Relaxed structures from a DFT study of Rh at the coincidence interface of Mo(001) with TiN(001)

They can include metastable forms and reference structures, such as a clean host or a free molecule. Learned potentials proposed many of the starting structures, and made any amorphous part.

A periodic cell (127 Mo and 1 Rh atoms), relaxed in r2SCAN:
128
Lattice="12.6031 0 0 0 12.6031 0 0 0 12.6031" pbc="T T T"
Rh -0.001 0.001 0
Mo 3.105 0.001 -0.001
Mo 6.301 0.001 0
Mo 9.498 0 0
Mo 0 3.106 -0.001
Mo 3.148 3.149 -0.001
Mo 9.455 3.148 0
Mo 6.301 3.15 -0.001
Mo -0.001 6.302 0
Mo 3.15 6.303 -0.001
Mo 6.301 6.302 0
Mo 9.452 6.302 0
Mo -0.001 9.498 0
Mo 3.148 9.456 -0.001
Mo 6.301 9.454 0
Mo 9.454 9.455 0.001
Mo 1.595 1.595 1.595
Mo 4.726 1.575 1.574
Mo 7.876 1.575 1.574
Mo 11.007 1.597 1.595
Mo 1.574 4.727 1.574
Mo 4.725 4.726 1.574
Mo 7.878 4.726 1.573
Mo 11.029 4.727 1.573
Mo 1.574 7.877 1.574
Mo 4.725 7.878 1.574
Mo 7.878 7.878 1.573
Mo 11.029 7.877 1.574
Mo 1.596 11.009 1.595
Mo 4.726 11.03 1.573
Mo 7.876 11.029 1.574
Mo 11.007 11.007 1.595
Mo -0.001 0.001 3.103
Mo 3.148 0 3.148
Mo 6.301 0.001 3.149
Mo 9.455 0 3.148
Mo 0 3.149 3.147
Mo 6.301 3.151 3.15
Mo 0 6.302 3.149
Mo 3.15 6.302 3.15
Mo 0 9.456 3.147
Mo 3.156 3.156 3.155
Mo 9.448 3.156 3.156
Mo 6.301 6.302 3.153
Mo 9.453 6.302 3.151
Mo 3.155 9.448 3.155
Mo 9.447 9.449 3.156
Mo 6.301 9.453 3.15
Mo 1.574 1.575 4.726
Mo 4.725 1.575 4.725
Mo 7.878 1.575 4.725
Mo 11.029 1.575 4.726
Mo 1.574 4.726 4.725
Mo 4.725 4.726 4.724
Mo 7.879 4.725 4.724
Mo 11.029 4.726 4.725
Mo 1.574 7.879 4.724
Mo 4.724 7.879 4.724
Mo 7.878 7.879 4.724
Mo 11.029 7.878 4.725
Mo 1.574 11.03 4.726
Mo 4.725 11.03 4.725
Mo 7.877 11.029 4.725
Mo 11.029 11.029 4.726
Mo 0 0.001 6.301
Mo 3.149 0.001 6.302
Mo 6.301 0.001 6.301
Mo 9.453 0.001 6.301
Mo 0 3.15 6.301
Mo 3.15 3.151 6.301
Mo 6.301 3.154 6.301
Mo 9.452 3.151 6.301
Mo -0.001 6.302 6.301
Mo 3.153 6.302 6.301
Mo 6.301 6.302 6.301
Mo 9.449 6.302 6.301
Mo 6.302 9.45 6.301
Mo -0.001 9.454 6.301
Mo 3.15 9.453 6.301
Mo 9.452 9.453 6.301
Mo 1.574 1.575 7.876
Mo 4.725 1.575 7.877
Mo 7.878 1.575 7.878
Mo 11.029 1.575 7.876
Mo 1.574 4.726 7.878
Mo 4.725 4.725 7.878
Mo 7.878 4.725 7.878
Mo 11.029 4.726 7.878
Mo 1.573 7.878 7.878
Mo 4.724 7.879 7.878
Mo 7.878 7.878 7.878
Mo 11.029 7.878 7.878
Mo 1.574 11.029 7.877
Mo 4.725 11.03 7.877
Mo 7.877 11.029 7.877
Mo 11.029 11.029 7.877
Mo 3.155 3.156 9.446
Mo 9.447 3.156 9.447
Mo 6.302 6.303 9.45
Mo 3.154 9.448 9.446
Mo 9.447 9.448 9.447
Mo 0 0.001 9.499
Mo 3.148 0.001 9.455
Mo 6.301 0.001 9.454
Mo 9.454 0.001 9.454
Mo -0.001 3.149 9.455
Mo 6.301 3.151 9.452
Mo -0.001 6.302 9.453
Mo 3.15 6.302 9.452
Mo 9.452 6.302 9.453
Mo -0.001 9.456 9.455
Mo 6.301 9.454 9.453
Mo 1.596 1.597 11.007
Mo 4.726 1.575 11.029
Mo 7.877 1.574 11.029
Mo 11.007 1.595 11.007
Mo 1.574 4.727 11.029
Mo 4.725 4.726 11.029
Mo 7.878 4.726 11.028
Mo 11.029 4.727 11.029
Mo 1.573 7.877 11.029
Mo 4.725 7.878 11.029
Mo 7.877 7.878 11.028
Mo 11.028 7.877 11.029
Mo 1.595 11.007 11.008
Mo 4.726 11.03 11.028
Mo 7.877 11.029 11.028
Mo 11.007 11.008 11.007

A periodic cell (128 Mo and 1 Rh atoms), relaxed in r2SCAN:
129
Lattice="12.6031 0 0 0 12.6031 0 0 0 12.6031" pbc="T T T"
Mo 6.306 3.047 0.003
Mo 0.02 3.14 0.002
Mo 9.483 3.118 0.002
Mo 3.171 3.159 0.003
Mo 0.011 6.29 0.002
Mo 3.053 6.289 0.004
Mo 9.553 6.297 0.002
Mo 5.496 7.107 0.004
Mo 0.001 9.443 0.002
Mo 3.159 9.444 0.002
Mo 9.441 9.433 0.002
Mo 6.311 9.549 0.001
Mo 0.009 12.592 0.002
Mo 3.159 12.601 0.003
Mo 6.311 12.59 0.002
Mo 9.461 12.582 0.001
Mo 7.9 1.535 1.586
Mo 1.595 1.572 1.575
Mo 4.739 1.574 1.576
Mo 11.05 1.552 1.569
Mo 1.577 4.708 1.587
Mo 4.742 4.74 1.587
Mo 11.067 4.702 1.586
Mo 1.547 7.883 1.596
Mo 7.862 7.862 1.586
Mo 11.028 7.864 1.575
Mo 1.575 11.03 1.571
Mo 7.896 11.027 1.587
Mo 11.031 11.008 1.576
Mo 4.721 11.056 1.595
Mo 8.048 4.556 1.883
Mo 4.554 8.051 1.924
Mo 9.453 9.429 3.15
Mo 3.155 0.016 3.16
Mo 6.311 -0.001 3.158
Mo 0.031 3.135 3.156
Mo 6.311 3.114 3.189
Mo 9.531 3.073 3.216
Mo 3.173 3.151 3.15
Mo 0.002 6.291 3.157
Mo 3.109 6.269 3.199
Mo 6.307 6.298 3.166
Mo 9.49 6.291 3.188
Mo 12.586 9.447 3.159
Mo 3.077 9.526 3.228
Mo 6.335 9.495 3.198
Mo 0.009 12.593 3.151
Mo 9.468 12.572 3.155
Mo 7.892 1.548 4.742
Mo 1.588 1.569 4.727
Mo 4.734 1.57 4.729
Mo 11.052 1.55 4.731
Mo 1.584 4.71 4.734
Mo 4.74 4.721 4.736
Mo 11.054 4.712 4.742
Mo 1.563 7.872 4.746
Mo 7.881 7.863 4.735
Mo 11.032 7.869 4.729
Mo 1.563 11.04 4.736
Mo 4.732 11.04 4.745
Mo 7.894 11.018 4.733
Mo 11.033 11.015 4.728
Mo 7.891 4.711 4.783
Mo 4.727 7.876 4.784
Mo 3.159 0.009 6.304
Mo 0.026 3.135 6.303
Mo 3.164 3.146 6.304
Mo 6.311 3.136 6.304
Mo 9.477 3.125 6.302
Mo 0.007 6.289 6.303
Mo 3.149 6.291 6.305
Mo 6.308 6.295 6.304
Mo 9.466 6.29 6.303
Mo 9.456 9.437 6.303
Mo 12.593 9.443 6.304
Mo 3.142 9.46 6.305
Mo 6.312 9.454 6.304
Mo 0.01 12.592 6.304
Mo 6.313 12.596 6.304
Mo 9.465 12.577 6.303
Mo 7.892 4.711 7.824
Mo 4.728 7.874 7.824
Mo 7.891 1.547 7.864
Mo 11.053 1.549 7.875
Mo 1.589 1.568 7.879
Mo 4.732 1.57 7.879
Mo 1.585 4.708 7.874
Mo 4.741 4.721 7.872
Mo 11.054 4.71 7.862
Mo 1.563 7.87 7.862
Mo 7.881 7.862 7.871
Mo 11.033 7.869 7.878
Mo 1.562 11.039 7.872
Mo 4.731 11.04 7.863
Mo 7.893 11.017 7.873
Mo 11.033 11.014 7.88
Mo 3.154 0.016 9.45
Mo 6.309 3.112 9.418
Mo 9.531 3.07 9.387
Mo 0 6.292 9.45
Mo 3.107 6.268 9.41
Mo 6.304 6.294 9.443
Mo 9.489 6.292 9.417
Mo 12.585 9.448 9.448
Mo 3.076 9.525 9.382
Mo 6.333 9.493 9.409
Mo 6.31 12.6 9.449
Mo 0.03 3.135 9.451
Mo 3.171 3.15 9.458
Mo 9.452 9.429 9.457
Mo 0.009 12.593 9.456
Mo 9.467 12.57 9.451
Mo 8.051 4.551 10.72
Mo 4.552 8.049 10.687
Mo 7.898 1.535 11.021
Mo 1.594 1.57 11.03
Mo 4.738 1.574 11.031
Mo 11.051 1.55 11.036
Mo 1.576 4.706 11.02
Mo 4.74 4.74 11.021
Mo 11.068 4.702 11.019
Mo 1.546 7.883 11.012
Mo 7.862 7.862 11.019
Mo 11.028 7.862 11.032
Mo 1.573 11.028 11.039
Mo 7.895 11.027 11.02
Mo 11.03 11.007 11.032
Mo 4.717 11.055 11.011
Rh 7.072 5.528 12.599

A periodic cell (73 Mo, 36 N, 1 Rh and 36 Ti atoms), relaxed in r2SCAN with the first 26 atoms held:
146
Lattice="6.3013 6.3013 0 -6.3013 6.3013 0 -0.3913 -0.3913 23.6406" pbc="T T T"
Ti 0.128 2.231 19.224
N -2.032 6.373 19.151
Ti 2.118 4.221 19.257
N -4.114 4.291 19.339
Ti 0.077 6.375 19.267
Ti -2.03 8.482 19.267
Ti 2.101 8.51 19.252
Ti 0.106 10.506 19.252
Ti -2.035 4.213 19.351
N 0.045 4.298 19.352
N 4.235 4.281 19.358
N 2.178 6.338 19.358
Ti -4.191 6.37 19.351
Ti 4.269 6.372 19.354
N 0.043 8.448 19.354
N -4.107 8.45 19.352
N 0.029 0.049 19.465
N -2.054 2.132 19.465
Mo -3.588 4.816 21.495
Mo -0.289 4.812 21.5
Mo 2.977 5.08 21.509
Mo -3.592 8.115 21.5
Mo -0.277 8.128 21.508
Mo -0.518 1.585 21.584
Mo 3.044 7.966 21.555
Mo -0.438 11.449 21.555
Mo 0.068 2.171 0.994
Mo -3.088 5.318 0.984
Mo 0.054 5.321 0.975
Mo 3.194 5.298 0.986
Mo -3.082 8.459 0.978
Mo 0.048 8.453 0.978
Mo 3.191 8.469 0.998
Mo 0.064 11.597 0.998
Mo -1.52 3.744 2.534
Mo 1.634 3.737 2.526
Mo -4.662 6.885 2.534
Mo -1.517 6.887 2.514
Mo 1.625 6.884 2.531
Mo -1.52 10.029 2.531
Mo 1.63 10.035 2.541
Mo 4.781 6.884 2.581
Mo 0.058 2.163 4.125
Mo -3.094 5.31 4.143
Mo 0.056 5.32 4.135
Mo 3.205 5.308 4.144
Mo -3.086 8.461 4.137
Mo 3.198 8.462 4.145
Mo 0.057 11.603 4.144
Mo 0.055 8.46 4.154
Mo -1.528 3.744 5.68
Mo 1.641 3.745 5.678
Mo -4.663 6.877 5.679
Mo -1.519 6.887 5.709
Mo 1.633 6.886 5.711
Mo 4.771 6.875 5.696
Mo -1.519 10.039 5.712
Mo 1.63 10.035 5.715
Mo 0.057 2.161 7.198
Mo -3.093 5.311 7.295
Mo 3.207 5.308 7.292
Mo 0.057 5.356 7.294
Mo -3.049 8.462 7.293
Mo 0.055 8.46 7.308
Mo 3.163 8.461 7.293
Mo 0.058 11.568 7.294
Mo -1.398 3.619 8.743
Mo 1.516 3.619 8.745
Mo -4.787 7.005 8.743
Mo 4.903 7.006 8.75
Mo -1.592 6.814 8.885
Mo 1.706 6.811 8.88
Mo -1.594 10.111 8.883
Mo 1.709 10.11 8.879
Rh 0.059 8.463 10.155
Mo 0.057 2.157 10.561
Mo 0.062 5.69 10.624
Mo -2.717 8.465 10.621
Mo 2.827 8.46 10.625
Mo 0.059 11.231 10.624
Mo -2.176 4.387 10.995
Mo 2.288 4.394 10.998
Mo -4.018 6.23 10.996
Mo 4.131 6.233 11.004
Ti 0.059 8.464 12.554
N 0.058 6.35 12.803
N -2.054 8.463 12.801
N 2.17 8.461 12.817
N 0.056 10.575 12.817
N 0.055 2.158 12.887
Ti 0.056 0.115 12.969
Ti -1.989 2.16 12.969
Ti 2.103 2.164 12.973
Ti -4.201 4.203 13.004
Ti 0.06 4.205 12.971
N -2.044 4.263 13.015
N 2.16 4.264 13.025
N -4.143 6.361 13.016
Ti -1.985 6.419 12.99
Ti 2.103 6.419 13.004
N 4.258 6.361 13.029
Ti -1.986 10.508 13.002
Ti -2.04 4.255 15.041
Ti -4.15 6.364 15.041
N -2.045 6.36 15.037
Ti 0.06 6.388 15.038
Ti -2.016 8.466 15.039
N 0.059 8.464 15.021
N -2.054 2.161 15.083
Ti 0.058 2.162 15.118
N -4.14 4.265 15.067
N 0.056 4.274 15.071
Ti 2.154 4.257 15.06
N 4.259 4.266 15.068
N -6.244 6.351 15.084
N 2.162 6.362 15.068
Ti 4.265 6.367 15.06
N -4.131 8.46 15.071
Ti 2.132 8.464 15.063
Ti 0.058 10.536 15.063
Ti 0.041 0.058 17.246
Ti -2.046 2.144 17.246
N 0.056 2.161 17.188
N -2.045 4.25 17.203
Ti -4.126 4.279 17.177
Ti 0.039 4.282 17.197
N 2.159 4.262 17.182
Ti 4.259 4.289 17.198
N -4.155 6.361 17.204
Ti -2.05 6.355 17.183
N 0.065 6.365 17.177
Ti 2.184 6.363 17.196
N 4.262 6.366 17.223
Ti -4.124 8.443 17.196
N -2.04 8.471 17.177
Ti 0.046 8.451 17.194
N 2.159 8.464 17.179
N 0.059 10.563 17.179
Mo -1.912 6.494 22.949
Mo 1.242 3.345 22.994
Mo -1.909 3.368 23.031
Mo -5.038 6.496 23.03
Mo 1.222 6.498 22.991
Mo -1.906 9.628 22.992
Mo 1.232 9.636 23.002
Mo 4.384 6.488 23.179

A periodic cell (73 Mo, 36 N, 1 Rh and 36 Ti atoms), relaxed in r2SCAN with the first 26 atoms held:
146
Lattice="6.3013 6.3013 0 -6.3013 6.3013 0 -0.3913 -0.3913 23.6406" pbc="T T T"
Ti 0.128 2.231 19.224
N -2.032 6.373 19.151
Ti 2.118 4.221 19.257
N -4.114 4.291 19.339
Ti 0.077 6.375 19.267
Ti -2.03 8.482 19.267
Ti 2.101 8.51 19.252
Ti 0.106 10.506 19.252
Ti -2.035 4.213 19.351
N 0.045 4.298 19.352
N 4.235 4.281 19.358
N 2.178 6.338 19.358
Ti -4.191 6.37 19.351
Ti 4.269 6.372 19.354
N 0.043 8.448 19.354
N -4.107 8.45 19.352
N 0.029 0.049 19.465
N -2.054 2.132 19.465
Mo -3.588 4.816 21.495
Mo -0.289 4.812 21.5
Mo 2.977 5.08 21.509
Mo -3.592 8.115 21.5
Mo -0.277 8.128 21.508
Mo -0.518 1.585 21.584
Mo 3.044 7.966 21.555
Mo -0.438 11.449 21.555
Mo 0.062 2.166 0.991
Mo -3.094 5.312 0.981
Mo 0.048 5.318 0.976
Mo 3.189 5.292 0.977
Mo 0.043 8.448 0.976
Mo -3.086 8.452 0.978
Mo 3.184 8.463 0.999
Mo 0.058 11.589 0.998
Mo -1.529 3.737 2.528
Mo 1.625 3.728 2.521
Mo -4.669 6.874 2.528
Mo -1.527 6.877 2.514
Mo 1.615 6.876 2.527
Mo -1.527 10.019 2.526
Mo 1.622 10.026 2.539
Mo 4.771 6.874 2.587
Mo 0.046 2.15 4.116
Mo -3.104 5.3 4.141
Mo 0.045 5.307 4.134
Mo 3.195 5.297 4.13
Mo -3.098 8.449 4.136
Mo 0.043 8.448 4.148
Mo 3.188 8.448 4.146
Mo 0.043 11.592 4.146
Mo -1.538 3.725 5.674
Mo 1.625 3.729 5.653
Mo -4.68 6.866 5.673
Mo -1.538 6.866 5.708
Mo 1.622 6.865 5.7
Mo 4.76 6.863 5.707
Mo -1.539 10.025 5.7
Mo 1.621 10.025 5.697
Mo 0.062 2.165 7.169
Mo -3.121 5.283 7.311
Mo 0.029 5.32 7.307
Mo 3.171 5.271 7.259
Mo -3.085 8.433 7.306
Mo 0.038 8.442 7.278
Mo 3.15 8.424 7.293
Mo 0.021 11.554 7.295
Mo -1.424 3.532 8.747
Mo -4.873 6.979 8.745
Rh 4.875 6.977 8.727
Mo 1.503 3.605 8.753
Mo -1.639 6.767 8.883
Mo 1.747 6.775 8.882
Mo -1.629 10.149 8.883
Mo 1.7 10.103 8.87
Mo 0.027 8.43 9.974
Mo 0.13 2.229 10.606
Mo 0.053 5.616 10.579
Mo -2.795 8.456 10.575
Mo 2.783 8.449 10.67
Mo 0.046 11.189 10.668
Mo -2.188 4.368 10.993
Mo 2.327 4.433 11.003
Mo -4.036 6.216 10.994
Mo 4.166 6.27 11.005
Ti 0.07 8.472 12.543
N 0.062 6.352 12.818
N -2.052 8.466 12.815
N 2.171 8.466 12.84
N 0.062 10.575 12.839
N 0.067 2.169 12.901
Ti 0.065 0.123 12.984
Ti -1.98 2.169 12.985
Ti 2.115 2.173 12.966
Ti -4.195 4.209 13.01
Ti 0.069 4.216 12.966
N -2.041 4.269 13.015
N 2.17 4.273 13.03
N -4.136 6.363 13.015
Ti -1.976 6.429 12.976
Ti 2.104 6.419 12.994
N 4.263 6.366 13.022
Ti -1.985 10.508 12.992
Ti -2.034 4.262 15.044
Ti -4.142 6.369 15.043
N -2.04 6.364 15.033
Ti 0.062 6.391 15.048
Ti -2.013 8.467 15.047
N 0.062 8.466 15.026
N -2.049 2.165 15.087
Ti 0.065 2.169 15.112
N -4.137 4.268 15.07
N 0.062 4.279 15.071
Ti 2.161 4.264 15.066
N 4.263 4.268 15.066
N -6.239 6.356 15.088
N 2.165 6.366 15.066
Ti 4.268 6.37 15.057
N -4.126 8.466 15.071
Ti 2.135 8.465 15.062
Ti 0.06 10.539 15.062
Ti 0.043 0.06 17.242
Ti -2.044 2.146 17.242
N 0.059 2.163 17.186
Ti -4.124 4.281 17.179
N -2.042 4.252 17.206
Ti 0.041 4.284 17.198
N 2.161 4.265 17.183
Ti 4.263 4.291 17.2
N -4.152 6.363 17.206
Ti -2.048 6.357 17.183
N 0.067 6.367 17.179
Ti 2.186 6.366 17.199
N 4.264 6.368 17.223
Ti -4.122 8.445 17.198
N -2.038 8.473 17.179
Ti 0.047 8.452 17.197
N 2.161 8.465 17.181
N 0.061 10.565 17.18
Mo -1.915 6.49 22.947
Mo 1.238 3.341 22.991
Mo -1.912 3.365 23.027
Mo -5.041 6.493 23.026
Mo 1.219 6.494 22.989
Mo -1.91 9.625 22.988
Mo 1.23 9.634 23.002
Mo 4.381 6.485 23.18

A periodic cell (73 Mo, 36 N, 1 Rh and 36 Ti atoms), relaxed in r2SCAN with the first 26 atoms held:
146
Lattice="6.3013 6.3013 0 -6.3013 6.3013 0 -0.3913 -0.3913 23.6406" pbc="T T T"
Ti 0.128 2.231 19.224
N -2.032 6.373 19.151
Ti 2.118 4.221 19.257
N -4.114 4.291 19.339
Ti 0.077 6.375 19.267
Ti -2.03 8.482 19.267
Ti 2.101 8.51 19.252
Ti 0.106 10.506 19.252
Ti -2.035 4.213 19.351
N 0.045 4.298 19.352
N 4.235 4.281 19.358
N 2.178 6.338 19.358
Ti -4.191 6.37 19.351
Ti 4.269 6.372 19.354
N 0.043 8.448 19.354
N -4.107 8.45 19.352
N 0.029 0.049 19.465
N -2.054 2.132 19.465
Mo -3.588 4.816 21.495
Mo -0.289 4.812 21.5
Mo 2.977 5.08 21.509
Mo -3.592 8.115 21.5
Mo -0.277 8.128 21.508
Mo -0.518 1.585 21.584
Mo 3.044 7.966 21.555
Mo -0.438 11.449 21.555
Mo 0.075 2.177 0.989
Mo -3.08 5.325 0.981
Mo 0.062 5.328 0.976
Mo 3.2 5.303 0.978
Mo -3.075 8.466 0.978
Mo 0.055 8.459 0.977
Mo 3.196 8.477 0.999
Mo 0.072 11.601 0.998
Mo 1.644 3.747 2.533
Mo -1.512 3.755 2.528
Mo -4.651 6.892 2.527
Mo -1.508 6.897 2.512
Mo 1.633 6.895 2.527
Mo -1.51 10.038 2.527
Mo 1.64 10.045 2.539
Mo 4.791 6.895 2.576
Mo 0.071 2.175 4.116
Mo -3.083 5.322 4.141
Mo 0.07 5.331 4.136
Mo 3.217 5.321 4.13
Mo -3.075 8.475 4.137
Mo 0.069 8.475 4.147
Mo 3.212 8.475 4.144
Mo 0.07 11.616 4.144
Mo -1.508 3.757 5.674
Mo 1.654 3.759 5.688
Mo -4.65 6.897 5.673
Mo -1.507 6.898 5.691
Mo 1.655 6.899 5.7
Mo 4.79 6.894 5.671
Mo -1.506 10.06 5.701
Mo 1.652 10.057 5.713
Mo 0.054 2.158 7.169
Mo -3.061 5.342 7.311
Mo 3.245 5.346 7.258
Mo 0.094 5.372 7.293
Mo -3.033 8.499 7.293
Mo 0.073 8.478 7.279
Mo 3.202 8.491 7.305
Mo 0.087 11.606 7.307
Mo -1.309 3.647 8.747
Rh 1.541 3.646 8.725
Mo -4.758 7.095 8.745
Mo 4.916 7.019 8.755
Mo -1.579 6.826 8.875
Mo 1.744 6.772 8.882
Mo -1.633 10.148 8.884
Mo 1.761 10.164 8.877
Mo 0.102 8.506 9.973
Mo -0.015 2.085 10.61
Mo 2.912 8.471 10.57
Mo 0.067 11.317 10.568
Mo 0.075 5.742 10.672
Mo -2.671 8.477 10.667
Mo -2.154 4.403 10.993
Mo 2.252 4.356 11.001
Mo 4.09 6.193 11.007
Mo -4.003 6.25 10.994
Ti 0.05 8.454 12.541
N 0.054 6.352 12.828
N -2.053 8.458 12.825
N 2.169 8.457 12.833
N 0.053 10.572 12.833
N 0.043 2.146 12.901
Ti 0.047 0.101 12.962
Ti -2.002 2.151 12.963
Ti 2.093 2.154 12.988
Ti -4.211 4.193 12.987
Ti 0.051 4.196 12.988
N -2.05 4.261 13.015
N 2.156 4.259 13.017
N -4.145 6.354 13.015
Ti -1.991 6.414 12.998
Ti 2.104 6.421 12.995
N 4.248 6.351 13.034
Ti -1.984 10.507 12.993
Ti -2.046 4.249 15.043
Ti -4.155 6.357 15.043
N -2.049 6.356 15.041
Ti 0.059 6.386 15.038
Ti -2.018 8.464 15.038
N 0.057 8.461 15.029
N -2.058 2.155 15.084
Ti 0.051 2.155 15.112
N -4.145 4.26 15.062
N 0.052 4.269 15.076
Ti 2.151 4.253 15.056
N 4.257 4.262 15.066
N -6.249 6.347 15.085
N 2.159 6.36 15.066
Ti 4.258 6.36 15.066
N -4.135 8.456 15.075
Ti 2.13 8.463 15.075
Ti 0.057 10.534 15.075
Ti 0.039 0.056 17.249
Ti -2.048 2.141 17.248
N 0.054 2.158 17.187
N -2.046 4.248 17.206
Ti -4.127 4.278 17.178
Ti 0.036 4.281 17.193
N 2.157 4.261 17.182
Ti 4.258 4.286 17.2
N -4.157 6.359 17.206
Ti -2.051 6.353 17.183
N 0.064 6.364 17.178
Ti 2.182 6.361 17.199
N 4.261 6.365 17.224
Ti -4.126 8.441 17.193
Ti 0.044 8.449 17.198
N -2.041 8.469 17.178
N 2.157 8.461 17.183
N 0.057 10.561 17.183
Mo -1.91 6.496 22.948
Mo 1.246 3.349 22.994
Mo -1.906 3.37 23.027
Mo -5.035 6.499 23.026
Mo 1.226 6.502 22.989
Mo -1.903 9.632 22.989
Mo 1.235 9.639 23
Mo 4.387 6.49 23.178

A periodic cell (73 Mo, 36 N, 1 Rh and 36 Ti atoms), relaxed in r2SCAN with the first 26 atoms held:
146
Lattice="6.3013 6.3013 0 -6.3013 6.3013 0 -0.3913 -0.3913 23.6406" pbc="T T T"
Ti 0.128 2.231 19.224
N -2.032 6.373 19.151
Ti 2.118 4.221 19.257
N -4.114 4.291 19.339
Ti 0.077 6.375 19.267
Ti -2.03 8.482 19.267
Ti 2.101 8.51 19.252
Ti 0.106 10.506 19.252
Ti -2.035 4.213 19.351
N 0.045 4.298 19.352
N 4.235 4.281 19.358
N 2.178 6.338 19.358
Ti -4.191 6.37 19.351
Ti 4.269 6.372 19.354
N 0.043 8.448 19.354
N -4.107 8.45 19.352
N 0.029 0.049 19.465
N -2.054 2.132 19.465
Mo -3.588 4.816 21.495
Mo -0.289 4.812 21.5
Mo 2.977 5.08 21.509
Mo -3.592 8.115 21.5
Mo -0.277 8.128 21.508
Mo -0.518 1.585 21.584
Mo 3.044 7.966 21.555
Mo -0.438 11.449 21.555
Mo 0.062 2.177 0.991
Mo -3.094 5.324 0.976
Mo 0.048 5.328 0.975
Mo 3.188 5.304 0.983
Mo -3.087 8.467 0.978
Mo 0.042 8.458 0.976
Mo 3.184 8.475 0.998
Mo 0.057 11.6 0.999
Mo 1.625 3.746 2.52
Mo -1.53 3.754 2.538
Mo -4.67 6.891 2.527
Mo -1.525 6.896 2.509
Mo 1.616 6.892 2.529
Mo -1.529 10.037 2.53
Mo 1.621 10.042 2.536
Mo 4.771 6.892 2.575
Mo 0.045 2.174 4.117
Mo -3.106 5.321 4.129
Mo 0.043 5.329 4.136
Mo 3.195 5.318 4.141
Mo -3.099 8.473 4.136
Mo 0.043 8.473 4.147
Mo 3.188 8.474 4.144
Mo 0.044 11.614 4.144
Mo -1.538 3.754 5.689
Mo 1.624 3.756 5.672
Mo -4.679 6.894 5.654
Mo -1.54 6.896 5.697
Mo 1.622 6.896 5.693
Mo 4.76 6.892 5.69
Mo -1.538 10.056 5.71
Mo 1.62 10.055 5.703
Mo 0.063 2.156 7.17
Mo -3.129 5.348 7.264
Mo 3.179 5.336 7.306
Mo 0.019 5.369 7.293
Mo -3.084 8.49 7.305
Mo 0.038 8.475 7.279
Mo 3.15 8.498 7.291
Mo 0.029 11.604 7.307
Rh -1.428 3.646 8.721
Mo -4.795 7.014 8.746
Mo 1.427 3.643 8.75
Mo 4.875 7.094 8.752
Mo -1.625 6.775 8.886
Mo 1.699 6.818 8.864
Mo 1.749 10.146 8.88
Mo -1.641 10.156 8.88
Mo 0.025 8.504 9.979
Mo 0.13 2.085 10.607
Mo -2.796 8.472 10.573
Mo 0.048 11.315 10.568
Mo 0.053 5.752 10.68
Mo 2.773 8.47 10.676
Mo -2.135 4.348 10.995
Mo 2.266 4.408 10.995
Mo -3.975 6.186 10.999
Mo 4.114 6.254 11
Ti 0.07 8.453 12.547
N 0.063 6.351 12.831
N -2.053 8.459 12.816
N 2.17 8.455 12.843
N 0.059 10.572 12.834
N 0.066 2.145 12.899
Ti 0.066 0.1 12.961
Ti -1.98 2.152 12.986
Ti 2.114 2.153 12.966
Ti -4.202 4.202 12.994
Ti 0.068 4.195 12.987
N -2.038 4.257 13.008
N 2.166 4.26 13.024
N -4.133 6.349 13.021
Ti -1.985 6.42 12.982
Ti 2.111 6.412 13.013
N 4.261 6.354 13.027
Ti -1.976 10.497 12.985
Ti -2.036 4.252 15.038
Ti -4.144 6.356 15.046
N -2.041 6.357 15.036
Ti 0.061 6.385 15.037
Ti -2.013 8.464 15.047
N 0.062 8.461 15.027
N -2.049 2.156 15.088
Ti 0.064 2.155 15.113
Ti 2.161 4.25 15.062
N -4.138 4.26 15.066
N 0.061 4.269 15.075
N -6.238 6.346 15.084
N 2.166 6.359 15.072
Ti 4.271 6.359 15.063
N -4.126 8.455 15.071
Ti 2.135 8.463 15.064
Ti 0.06 10.534 15.073
N -2.038 10.562 15.062
Ti 0.043 0.055 17.249
Ti -2.044 2.141 17.242
N 0.059 2.158 17.187
N -2.042 4.248 17.203
Ti -4.123 4.276 17.182
Ti 0.04 4.28 17.194
N 2.161 4.26 17.184
Ti 4.262 4.286 17.196
N -4.152 6.358 17.204
Ti -2.047 6.353 17.186
N 0.067 6.363 17.178
Ti 2.186 6.361 17.196
N 4.265 6.364 17.225
Ti -4.122 8.441 17.198
Ti 0.047 8.449 17.198
N -2.038 8.468 17.179
N 2.161 8.461 17.181
N 0.061 10.561 17.182
Mo -1.916 6.496 22.947
Mo 1.239 3.348 22.99
Mo -1.912 3.369 23.03
Mo -5.041 6.5 23.026
Mo 1.22 6.5 22.989
Mo -1.91 9.631 22.988
Mo 1.228 9.64 23
Mo 4.38 6.489 23.176
